DFT results

Y6Ru5Rh [Immm]
functional: r2SCAN meta-GGA
N_4d(EF) of Y in states/(eV·Y atom): 0.35
N_4d(EF) of Ru in states/(eV·Ru atom): 0.48
N_4d(EF) of Rh in states/(eV·Rh atom): 0.29

CaMg6In6 [Immm, orthorhombic]
functional: r2SCAN meta-GGA
Vzz at the Ca nucleus: -0.58 ×10²¹ V/m²
quadrupole asymmetry parameter for calcium: 0.94
absolute value of eQV_zz/h at the calcium nucleus: 0.572 MHz
position of the highest-frequency peak in the calcium NQR spectrum: 0.111 MHz

KLiWF6 [C2/c, monoclinic]
functional: r2SCAN+U shifted to the HSE06 gap
refractive index at 589 nm at 26° to the c axis: 1.48
n(589 nm) at 3° from the b axis: 1.49
n(589 nm) at 27° from the a axis: 1.50

Y2Rh3ZnSi4 [P-4m2]
functional: r2SCAN meta-GGA
N_4d(EF) of Y in states/(eV·Y atom): 0.64
N_4d(EF) of Rh in states/(eV·Rh atom): 0.50
N_3d(EF) of Zn in states/(eV·Zn atom): 0.021
N_3p(EF) of Si in states/(eV·Si atom): 0.37

Y2ScGaN [P4/mmm]
functional: r2SCAN meta-GGA
maximum ρλ over the transport axes: 21.2 ×10⁻¹⁶ Ω m²

Sc12Ni6Si [Im-3]
functional: r2SCAN meta-GGA
average net Bader charge per Sc atom: 1.26 e
average net Bader charge per Ni atom: -1.94 e
average net Bader charge per Si atom: -2.54 e

Rb3Pd2O6 [R-3, rhombohedral]
functional: r2SCAN meta-GGA
average Bader volume of Rb: 26.2 Å3
average Bader volume of Pd: 11.4 Å3
average Bader volume of O: 15.4 Å3

Ra2CuSi2O7 [P-42_1m, tetragonal]
functional: r2SCAN+U
closest Si–O contact distance: 1.60 Å
closest Cu–O contact distance: 1.97 Å
closest Ra–O contact distance: 2.69 Å

Zr2InN [R-3m, rhombohedral]
functional: r2SCAN meta-GGA
stiffness coefficient c11: 258 GPa
stiffness coefficient c12: 63.5 GPa
stiffness coefficient c13: 94.1 GPa
stiffness coefficient c33: 236 GPa
stiffness coefficient c44: 72.5 GPa
stiffness coefficient c14: 28.2 GPa

Nb2AuAl3 [P63/mmc]
functional: r2SCAN meta-GGA
plasma frequency: 2.54 eV
root-mean-square Fermi velocity: 3.82 ×10⁵ m/s
bulk resistivity × electron mean free path: 30.6 ×10⁻¹⁶ Ω m²
smallest principal plasma frequency: 1.95 eV
ωp,max: 3.44 eV
ρ × λ (best axis): 17.0 ×10⁻¹⁶ Ω m²

Y(SH)2Cl [P2_1/m, monoclinic]
functional: r2SCAN+rVV10 shifted to the HSE06 gap
n(589 nm) at 46° from the a axis: 2.07
refractive index at 589 nm at 33° to the c axis: 2.11
b-axis refractive index at 589 nm: 2.13

Cs2AuF6 [I4/mmm, tetragonal]
functional: HSE06 hybrid DFT
calculated minimum direct band gap: 2.16 eV
calculated band gap with SOC: 2.13 eV